Computed values

DFT-HSE06 predicts that trigonal Al2LaSi2Y (P-3m1, trigonal) (on the lattice of CaLaAl2Si2) has a DOS within ~0.2 eV of E_F of 0.214 states/eV per atom.
DFT (LDA) gives PtCu3 (I4/mmm) a DOS within ~0.2 eV of E_F of 0.264 states/eV per atom and an energy relative to the Pm-3m phase of 3.12 meV atom⁻¹.
LDA (VWN) gives cubic CdIr7 (Fm-3m, cubic) (on the lattice of Ir7In) (remark: doubtful) a DOS within ~0.2 eV of E_F of 0.824 states/eV per atom.
WC gives orthorhombic CaCu (Cmcm, orthorhombic) a DOS within ~0.2 eV of E_F of 0.538 states/eV per atom and an average Fermi velocity of 5.553 10⁵ m/s.
DFT (LDA) predicts that tetragonal CoRbSe2 (I-4m2, tetragonal) has a DOS within ~0.2 eV of E_F of 0.905 states/eV per atom.
DFT-PBEsol gives AgGaZn5 (P4/mmm) (remark: doubtful) a DOS within ~0.2 eV of E_F of 0.299 states/eV per atom.
DFT (LDA) gives tetragonal CHf2InTi (P4/mmm, tetragonal) a DOS within ~0.2 eV of E_F of 0.654 states/eV per atom.
DFT-PBEsol predicts that TiMoCN (Pmm2) has a DOS within ~0.2 eV of E_F of 0.674 states/eV per atom, an average Fermi velocity of 2.497 10⁵ m/s, a G_H of 184.5 GPa, a Hill Young's modulus E_H of 460.6 GPa, an isotropically averaged Drude plasma energy of 3.817 eV and a ρ_0λ averaged over transport directions of 10.32 10⁻¹⁶ Ω m².
r²SCAN+SOC gives NbW3 (Immm) a DOS within ~0.2 eV of E_F of 0.365 states/eV per atom and an average Fermi velocity of 7.565 10⁵ m/s.
DFT-r2SCAN predicts that trigonal As4CaZn5 (P-3m1, trigonal) has a DOS within ~0.2 eV of E_F of 0.113 states/eV per atom.
MGGAC gives trigonal GaInPSb (P3m1, trigonal) (-3% biaxial strain in the (0001) plane, other dimensions held) a DOS within ~0.2 eV of E_F of 0.073 states/eV per atom.
DFT-r2SCAN predicts that Ca2Au2PSb (P3m1) has a DOS within ~0.2 eV of E_F of 0.120 states/eV per atom.
DFT-HSE06 gives A15 AuTa3 (+0.5% biaxial strain in the (001) plane) a DOS within ~0.2 eV of E_F of 1.082 states/eV per atom, a strain energy per atom of 1.207 meV atom⁻¹ and an average in-plane normal stress (+ tensile, − compressive) of 2.293 GPa.
HSE12s gives hexagonal Ir3Ru3V2 (P-6m2, hexagonal) a DOS within ~0.2 eV of E_F of 0.789 states/eV per atom.
DFT-HSE06 predicts that rutile tungsten(IV) oxide (P42/mnm, tetragonal) (-1% biaxial strain in the (100) plane) has a DOS within ~0.2 eV of E_F of 0.204 states/eV per atom.
r²SCAN-L gives cubic AgAl2Pd (Fm-3m, cubic) a DOS within ~0.2 eV of E_F of 0.206 states/eV per atom.